Computed values

1. monoclinic AlMg$_{2}$ (space group P2$_{1}$/m, No. 11): SevenNet-l3i5 (machine-learned potential) modulus of rigidity (Hill average) 8.83 GPa, polycrystalline Young's modulus (Hill) 24.68 GPa, relative total energy (C2/c phase taken as zero) -6.21 meV per atom, Poisson's ratio (Voigt–Reuss–Hill average) 0.397, polycrystalline P-wave velocity 5.082 km/s, transverse sound velocity v$_{t}$ of the polycrystalline aggregate 2.099 km/s
2. tetragonal La$_{2}$N$_{2}$Ni$_{2}$SiSn (space group P4mm, No. 99): PBEsol formation energy per atom -0.96 eV per atom
3. α-cristobalite O$_{2}$Si: optB86b-vdW calculated bandgap 5.63 eV [measured: O2Si (quartz, P3121): band gap 9.0 eV (approximate)]
4. hexagonal Fe$_{2}$Ni$_{7}$ (space group P$\bar{6}$2m, No. 189), +1.2% biaxial strain in the (10-10) plane: PET-OMat-S (machine-learned potential) elastic strain energy 3.059 meV per atom, average in-plane stress (σ$_{xx}$ + σ$_{yy}$)/2 (tensile > 0) 3.625 GPa